formula  space group  case  functional  remark  result
Sc4RuCo  I422  (1 0 0) slab, thickness t = 15.6 Å  N12  -  N(E) within ~0.2 eV of E_F 0.968 states/eV per atom
La3RhAg2In3  P31m  Sn substituting for In, 1 in 9  HSE06 hybrid DFT  -  N(E) within ~0.4 eV of E_F 0.696 states/eV per atom
NbRh5  -  film with its surfaces parallel to the (100) planes, ~8 Å thick  rev-vdW-DF2  -  N(E) within ~0.2 eV of E_F 1.379 states/eV per atom
Ti3Sn  Pm-3m  tin-site hafnium, 1/8 substitution  r²SCAN+SOC  -  N(E) within ~0.4 eV of E_F 1.290 states/eV per atom
BeZn2Te3  -  film with its surfaces parallel to the (100) planes, roughly 8 Å in thickness, a {110} face of the cubic parent, outermost tellurium substituted with selenium  DFT-LDA  -  valence band maximum below the vacuum level 5.64 eV
RaAl2Te4  I422  radium-site cesium, 1/4 substitution  r2SCAN meta-GGA  -  substitution energy 2.69 eV
YRe4Si2  P42/mnm  (0 0 1) slab, thickness t = 6.2 Å  HSE12s  -  N(E) within ~0.2 eV of E_F 0.578 states/eV per atom
Se  Cmcm  (1 0 0) slab, thickness t = 12.4 Å  r2SCAN meta-GGA  doubtful  N(E) within ~0.2 eV of E_F 0.238 states/eV per atom
Ca2Ir3Si  R-3m  neutral missing silicon atom, periodic cell with 24 atoms  BLYP  -  N(E) within ~0.4 eV of E_F 0.663 states/eV per atom
TiSn4S5Se5  Cm  -  DFT-LDA  doubtful: the gap is so narrow that the bands may be crossed or inverted  theoretical direct gap E_g,dir 0.351 eV
Mn2SnS4  Cmmm  sulfur-site nitrogen (5-fold site), 1/16 substitution  PBEsol+DMFT  -  largest local d moment surviving at long times in the paramagnet 4.724 μB; maximum instantaneous local moment of a d shell 4.755 μB
PtPd3Bi8  R-3  bismuth-site germanium (next to 1 Bi and 3 Pd), 1/16 substitution  r2SCAN meta-GGA  -  N(E) within ~0.4 eV of E_F 0.439 states/eV per atom
LaZnGa3  I4mm  gallium-site aluminum (5-fold site), 1/15 substitution  r2SCAN meta-GGA  -  N(E) within ~0.4 eV of E_F 0.248 states/eV per atom
Sc4As2SeS  P2/m  Cl substituting for S, 1 in 4  PET-OMat-S (machine-learned potential)  -  substitution energy 0.92 eV
NbW8  I4/mmm  -  DFT (PBEsol)  -  mean atomic volume 15.9 A^3/atom
HfSHBr  R3m  -  HSE06+D3  -  mean atomic volume 17.7 A^3/atom